When orthorhombic Pt₃Pd₃V₂ in Pmmm, #47 (lattice fixed to that of Nb₂Pd₃Pt₃) is calculated with DFT-HSE06, the net magnetic moment μ is 0.4 Bohr magnetons per atom. When Co2C in Pbcn is calculated with DFT (LDA), the N(E) within ~0.4 eV of EF is 1.043 states/eV per atom.